Task: estimate the r2SCAN on r2SCAN+rVV10 geometries result for a free-standing (010) film of 5 cation layers cut from polar orthorhombic (Pca21) ZrO2 (polar axis c, bare) (remark: not checked against measurements; it may have no barrier to the lower form; only metastable).
Answer: surface energy (mean of both faces) 1.93 J m-2, ΔE vs. bulk monoclinic (P21/c) 696.0 meV per cation and absolute vacuum-level difference between the two surfaces 0.05 eV

Task: estimate the LDA on r2SCAN+rVV10 geometries result for a free-standing (100) film of 6 cation layers cut from polar orthorhombic (Pca21) HfO2 (polar axis c, with 1 × (3 O replaced by 2 N) on each face per 25 Å² cell) (remark: not checked against measurements).
Answer: surface energy (mean of both faces, relative to the crystal and free NH3 and H2O at 0 K) 5.62 J m-2, energy with respect to the bulk monoclinic (P21/c) phase and isolated NH$_{3}$ and H$_{2}$O molecules at 0 K 1526.6 meV per cation, energy of the parent bulk crystal relative to the bulk monoclinic (P21/c) phase 48.6 meV per cation, reaction energy ΔE of the bare slab with NH$_{3}$, giving off H$_{2}$O, per 3 O removed and 2 N incorporated (ΔE < 0 favourable) 5.853 eV and absolute vacuum-level difference between the two surfaces 0.01 eV

Q: What does PBEsol on r2SCAN+rVV10 geometries give for a vacuum-separated Hf$_{0.5}$Zr$_{0.5}$O$_{2}$ (101) slab containing 4 cation planes and constructed from the non-centrosymmetric orthorhombic structure (space group Pca2_1) (spontaneous polarization along c, Hf and Zr on alternating atomic planes, 1 × 2 lateral cell, positive face gains and negative face loses 1 O²⁻ per 74 Å²) (remark: not checked against measurements; it may have no barrier to the lower form; only metastable)?
A: The surface energy (mean of both faces) is 1.68 J m-2, the ΔE vs. bulk monoclinic (P21/c) is 1019.3 meV per cation, the surface charge-pair formation energy E$_{f}$ with respect to the clean film (per pair, negative when favoured) is -0.252 eV and the vacuum-level shift on going from the negatively to the positively polarised face is 0.15 eV.

Task: estimate the r2SCAN+rVV10 result for a freestanding (001)-oriented brookite (Pbca) TiO$_{2}$ film 6 cation layers thick (9.2 x 5.4 x 5.1 Å reference cell for hkl, uncovered surfaces) (remark: not checked against measurements).
Answer: surface energy (mean of both faces) 1.41 J m-2 and absolute vacuum-level difference between the two surfaces 0.00 eV

Task: estimate the optB88-vdW//rev-vdW-DF2 result for the (111) surface plane of IrAl [Pm$\bar{3}$m, cubic] (outer planes as cut: Ir/Al/Ir/Al at depths of 0.0/0.9/1.7/2.6 Å) (remark: not checked against measurements).
Answer: surface energy (at mid-range chemical potentials) 2.74 J m-2